Simulation summary

SrCaNI (R-3m), (11-20) surface, 9.6 Å film by GGA-PBEsol → EA 2.3 eV
Mn2Fe2Co (R3m), (11-20) surface, 3.6 Å film by GGA-PBEsol (remark: doubtful) → average nearest-neighbour interatomic distance 2.349 Å, z<sub>max</sub> − z<sub>min</sub> of the slab's atomic positions 2.678 Å, minimum distance between any two atoms 2.272 Å
Nb3AsP2 (Fdd2), (010) surface, 14.3 Å film by HSE → EA 3.8 eV
monoclinic Mg<sub>2</sub>VO<sub>3</sub> (C2/m), neutral oxygen vacancy defect (Va<sub>O</sub>) (next to 3 Mg and 3 V), supercell of 48 atoms by GGA-PBEsol → mean outward displacement of first-shell atoms from the defect site -0.081 Å, largest displacement magnitude among host-lattice atoms 0.279 Å
tetragonal Ca<sub>2</sub>Ru<sub>2</sub>BC (P4mm) by GGA-PBEsol → average DOS within approximately ±0.4 eV of the Fermi level 0.655 states/eV per atom, polycrystalline shear modulus in the Voigt-Reuss-Hill approximation 33.87 GPa, Young's modulus (Voigt–Reuss–Hill average) 77.01 GPa, formation energy referenced to the P4/nmm phases of CaRuB and CaRuC -5.757 meV per atom, longitudinal wave speed c<sub>L</sub> in a polycrystal 4.293 km s⁻¹, S-wave velocity of the polycrystalline material 2.785 km s⁻¹
Ag3AsSe4 (P-43m), Si substituting for As, 1 in 4 by r2SCAN+SOC → average DOS within approximately ±0.4 eV of the Fermi level 0.414 states/eV per atom
triclinic Zr<sub>2</sub>WTiTe<sub>8</sub> (P-1) by r2SCAN+SOC → average DOS within approximately ±0.4 eV of the Fermi level 0.523 states/eV per atom
hexagonal Hf<sub>6</sub>RuAl<sub>2</sub> (P-62m), neutral aluminum vacancy defect (Vac<sub>Al</sub>), 27-atom cell, chemical potentials of the pure elements by PET-OMAD-S (machine-learned potential) → defect formation enthalpy ΔH<sub>f</sub> 2.8 eV
tetragonal HfZrN<sub>2</sub>O (I4mm) by GGA-PBEsol (remark: doubtful) → direction-averaged hole mass m<sub>h</sub> (harmonic mean) 0.581 m₀
tetragonal Pt<sub>5</sub>Cu<sub>4</sub> (I4/mmm) by PET-OMAD-S (machine-learned potential) → ΔE<sub>f</sub> -0.1 eV atom⁻¹
rhombohedral ZrTi<sub>6</sub>Ge<sub>4</sub> (0001) (R-3m), 7.0 Å slab by HSE → theoretical energy gap 0.0 eV
rhombohedral InAl<sub>4</sub>P<sub>3</sub>Sb<sub>2</sub> (R3m), cadmium-on-indium substitution (Cd<sub>In</sub>), on 1 of 4 sublattice sites by PET-OMAD-S (machine-learned potential) → substitutional energy 0.4 eV